formula & symmetry & case & method & remark & result \\
\hline
Zr$_3$C$_2$N & - & (10$\bar{1}$0)-oriented film, slab thickness ca. 8 Å, Miller indices {211} in the underlying cubic lattice, B substitution at the outermost C positions & DFT (r2SCAN) & - & WF 3.93 eV \\
cubic LaYRhCu & F$\bar{4}$3m & (110) slab, 12.3 Å thick film & r²SCAN+SOC & - & γ$_{surf}$ 0.93 J m⁻² \\
C15 TiCo2 & Fd-3m & Al substituting for Co, 1 in 16 & DFT (PBEsol) & - & electronic density of states near the Fermi level (within about 0.4 eV) 1.371 states/eV per atom \\
Sr2B2S5 & P1 & neutral B-on-S antisite (site 3 of 5), 36-atom cell & HISS & - & calculated largest spacing between adjacent energy levels near the Fermi level 1.910 eV; calculated energy gap between occupied and unoccupied states 1.910 eV; total spin moment per cell 1 μ_B; maximum local spin moment 0.133 μ_B \\
tetragonal ordered Zr$_{0.5}$Ti$_{0.5}$PdCuAl & P$\bar{4}$m2 & titanium-site vanadium, sublattice concentration 1/4 & DFT (r2SCAN) & - & electronic density of states near the Fermi level (within about 0.4 eV) 0.400 states/eV per atom \\
tetragonal Au$_2$AgAl & P4/mmm & (110) slab, 6.6 Å thick film & HISS & - & calculated band gap 0.00 eV \\
rhombohedral ordered Cd$_{0.8}$Hg$_{0.2}$S$_{0.2}$Te$_{0.8}$ & R3m & - & DFT (r2SCAN) & - & ΔH$_f$ -0.51 eV per atom \\
orthorhombic Pt$_5$PdZn$_2$ & Pbam & neutral antisite zinc on the platinum sublattice (site 3 of 3), 32-atom supercell & DFT (PBEsol) & - & electronic density of states near the Fermi level (within about 0.4 eV) 0.747 states/eV per atom \\
monoclinic GeSi$_5$ & P2$_1$/m & (010) slab, 7.7-Å-thick slab passivated with hydrogen & HISS & - & CBM depth below vacuum 3.19 eV \\
orthorhombic Pt$_4$TiSi$_3$ & Cmm2 & - & DFT (PBEsol) & doubtful: the cells may differ in a second way, such as a distortion that only some of them made, so their differences needn't come from the stated change & ΔH$_f$ -0.63 eV per atom \\
Au$_2$Cu$_3$Al$_2$ & - & (001)-oriented film, approximately 13 Å thick, indexed in the unit cell of the ordered structure & DFT (PBEsol) & - & a 3.508 Å; b-axis length 8.863 Å; mean nearest-neighbor separation 2.547 Å; height difference Δz between the highest and lowest atoms 11.05 Å \\
Pd6SiSb2 & P-62m & - & DFT (PBEsol) & - & ΔH$_f$ -0.56 eV per atom \\
trigonal TlCdSbBr$_6$ & P312 & - & HISS & - & calculated band gap 3.55 eV \\
monoclinic Sc$_4$GaAl$_2$N$_7$ & Cm & neutral scandium vacancy (site 1 of 4), 28-atom supercell & DFT (r2SCAN) & - & average outward relaxation of the first-neighbor shell around the defect 0.093 Å; largest atomic shift in the host crystal 0.203 Å \\
monoclinic Sc$_6$As$_2$PSb$_3$ & C2/m & - & optB88-vdW & - & electronic density of states near the Fermi level (within about 0.4 eV) 0.228 states/eV per atom \\
tetragonal AgIn$_5$S$_4$Se$_4$ & P$\bar{4}$2m & indium-site zinc (next to 2 S and 2 Se), sublattice concentration 1/10 & hybrid DFT (HSE06) & - & calculated largest spacing between adjacent energy levels near the Fermi level 0.756 eV; calculated energy gap between occupied and unoccupied states 0.000 eV; maximum local spin moment 0.166 μ_B \\
monoclinic Ca$_2$PdAu & P2$_1$/m & (010) slab, 6.7 Å thick film & SevenNet-0 (machine-learned potential) & - & γ$_{surf}$ 0.61 J m⁻² \\
tetragonal Pd$_3$NiSe$_4$ & P4$_2$/m & neutral selenium vacancy, 32-atom cell, chemical potentials of the pure elements & SevenNet-l3i5 (machine-learned potential) & - & formation energy 1.98 eV \\
orthorhombic Ti$_2$TaRu$_3$ & Cmmm & (010) slab, 19.5 Å thick film & PET-OMat-S (machine-learned potential) & - & γ$_{surf}$ 2.24 J m⁻² \\
trigonal RbLiPdF$_6$ & P312 & (11$\bar{2}$0) slab, 7.9 Å thick film & hybrid DFT (HSE06) & - & calculated E$_g$ (direct) 0.851 eV \\
MgCd4O5 & - & (001) film, about 9 Å thick, with Ca for the outermost Cd & hybrid DFT (HSE06) & - & ionization potential (IP) 4.76 eV \\
hexagonal Ba$_5$Ga$_5$Si & P$\bar{6}$m2 & - & DFT (r2SCAN) & - & a 5.921 Å; lattice constant c 10.84 Å \\
antiperovskite Cu$_4$N & - & - & HSE12s & - & calculated band gap 0.00 eV \\
SiAsS & - & neutral antisite arsenic on the sulfur sublattice in a sheet, 36-atom supercell & HSE12s & doubtful & ionization potential (IP) 6.10 eV \\